Within vdW-DF-C09, NaAgCrO4 in I-4, no. 82 is found to have a mean electron mass of 1.24 electron masses.

Within r²SCAN, Cd2Be3Te5 in I-4m2, no. 119 (remark: doubtful) is found to have a mean electron mass of 0.64 electron masses.

Within r²SCAN, Ga6AsSb5 in Pmm2, no. 25 (remark: doubtful: the gap is so narrow that the bands may be inverted) is found to have a mean electron mass of 0.02 electron masses.

Within rev-vdW-DF2, OsCl4 (osmium tetrachloride) in Cmmm, no. 65 (remark: doubtful: the gap is so narrow that the bands may be inverted) is found to have a mean electron mass of 1.82 electron masses.

HgZn3S4 in P3m1, no. 156 was studied in GLLB-SC, where its mean electron mass equals 0.17 electron masses.

Within AM05, AgAlO2 (silver aluminate) in P6_3/mmc, no. 194 is found to have a mean electron mass of 0.48 electron masses.

Within rVV10, C10H6Cl2N2S2 in P-1, no. 2 (at 4 GPa) is found to have a mean electron mass of 0.71 electron masses.

SnPt2Se6 in C2/m was studied in OFR2, where its mean electron mass equals 0.42 electron masses.

Within GLLB-SC, KTlO in C2/m, no. 12 is found to have a mean electron mass of 0.49 electron masses.

Within r2SCAN+rVV10, KLiCrO4 in I-4, no. 82 (+2% biaxial strain in the (001) plane, other dimensions held) is found to have a mean electron mass of 4.18 electron masses.

Si2H2Cl4 in P21/c (+1.5% uniaxial strain along [001]) was studied in LDA (remark: doubtful), where its mean electron mass equals 1.65 electron masses.

Within r²SCAN, Ba2Ca2AsBiS in I4mm (on the lattice of Ba2Ca2SbBiS) is found to have a mean electron mass of 0.27 electron masses.